Calculated properties

- Pt(PF3)4 on clean Cu(111), adsorbed as the whole molecule, 1.14 per square nanometre: r²SCAN+rVV10 (remark: at best metastable, as a reacted form is lower in r2SCAN+rVV10) length of the shortest adsorbate-to-surface Pt-Cu bond 2.73 Å, length of the shortest adsorbate-to-surface P-Cu bond 2.27 Å, length of the shortest adsorbate-to-surface F-Cu bond 2.14 Å, largest change in P–F bond distance upon adsorption 0.253 Å, largest change in P–Pt bond distance upon adsorption 0.247 Å